Simulation summary

| compound | theory | remark | harmonic Gibbs free energy of adsorption at 10 Pa and 200 °C [eV] | harmonic Gibbs free energy of adsorption at 10 Pa and 300 °C [eV] | harmonic Gibbs free energy of adsorption at 10 Pa and 400 °C [eV] |
|---|---|---|---|---|---|
| cyclic adsorbate cyclo[C(CHCH2)CHCHCHCHCH] on a Mo(321) slab | RPBE//rev-vdW-DF2 | the same calculation in rev-vdW-DF2 missed its lab check on binding energies | -0.49 | -0.17 | 0.14 |